Simulation summary

amorphous SiO2 with 4.1 OH/nm², band of the bend of OH bonded to Hf and Si (mixed with the Si-O stretch of O bonded to Hf and Si; the higher in wavenumber of 2 such; one mode per cell) at the reacting site after the step (O)2HfCl2* + H2O → (O)2HfCl(OH)* + HCl (earlier: HfCl4 binds at O-H and loses Cl as HCl, then the grafted group loses Cl as HCl to another O-H), A_cell = 1.5 nm²; PBEsol (remark: not checked against measurements; one small patch, and a learned potential made the glass; the product may have lower forms; rough, from few k-points); IR intensity per cell summed over both in-plane directions 600 km/mol